Computed values

We ran r2SCAN on the Mn-Fe-Pd compound MnFe3Pd12 (P4/mmm) and found that its states at the Fermi level is 0.58 per eV per atom.

When La2NiB10 (Pbam) is calculated with r2SCAN, the electrons per atom (filled shells, B 2p) is 2.4 and the band centre from the Fermi level (filled shells, B 2p) is -4.79 eV.